Simulation summary

Task: estimate the DFT (r2SCAN) result for Nb3SeS3 [P63/m].
Answer: volumetric mass density 5.24 g/cm^3, E_hull (compound itself excluded from the hull) 38 meV per atom, cohesive energy 5.58 eV per atom and Fermi-level density of states 0.44 per eV per atom

Q: What does hybrid DFT (HSE06) give for Ca2BiMnO6 [Cmc21]?
A: The theoretical minimum direct band gap is 3.12 eV.

Q: What does DFT (r2SCAN) give for Ga8Pd16RuZr7 [Fm-3m]?
A: The volumetric mass density is 9.58 g/cm^3, the E_hull (compound itself excluded from the hull) is 122 meV per atom, the cohesive energy is 4.85 eV per atom and the Fermi-level density of states is 0.63 per eV per atom.

Task: estimate the r²SCANh result for Zn15HgGe16O48 [R3].
Answer: theoretical fundamental gap including spin–orbit effects 3.75 eV, volumetric mass density 6.53 g/cm^3 and E_hull (compound itself excluded from the hull) 28 meV per atom